ordered Mg0.25Cd0.25Zn0.5O (space group P3m1) | PBEsol+D3(BJ) | computed band gap 0.5 eV
MgCu2 (space group I41/amd) | DFT-r2SCAN | density of states within about 0.4 eV of the Fermi level 0.378 states/eV per atom
ThCo2Si2(100) surface (space group I4/mmm), 6.0-Å-thick slab | DFT-PBEsol | mean distance to the nearest neighbour 2.367 Å | distance between the film's outermost nuclei 4.098 Å | shortest distance between two atoms 2.152 Å
InGa5P2As4 (space group P3m1) | DFT-PBEsol | lattice constant a 3.982 Å | lattice constant c 19.79 Å
ordered In0.5Ga0.5N (space group P3m1), point defect V_N^× (site 5 of 6), pure-element reservoirs, 36-atom supercell | SevenNet-l3i5 (machine-learned potential) | formation energy 1.8 eV
TaNb2HfC3 (space group R3m), point defect V_Hf^×, supercell size: 28 atoms | DFT-PBE | mean outward shift of the defect site's first shell of neighbours 0.013 Å | largest shift of a host atom 0.114 Å
ordered Cd0.4Hg0.6Se0.4Te0.6 (space group Cm) | Stillinger-Weber (force field) | lowest optical phonon at the zone centre (negative if imaginary) 43.49 cm⁻¹
fluorite-type CoSi2 (space group Fm-3m), (110) surface, 3.8 Å film | DFT-PBEsol | work function 4.8 eV; vs measured: CoSi2 (Fm-3m): work function 4.62 eV (polycrystal)
epsilon-Au3In, point defect V_In^×, supercell size: 32 atoms | DFT-PBEsol | mean outward shift of the defect site's first shell of neighbours -0.059 Å | largest shift of a host atom 0.106 Å
ordered CdSe0.4Te0.6 (space group I-4m2) | Stillinger-Weber (force field) | volume 31 Å³/atom
ordered Ba0.5Sr0.5Zr0.5Ti0.5O3 (space group Pmmm) | revPBE | formation energy -3.2 eV/atom
TaMoTe4 (space group P-6m2) | WC (remark: doubtful: the average over energy may be far from the value at the Fermi level itself, and can even change the other way) | density of states within about 0.4 eV of the Fermi level 0.437 states/eV per atom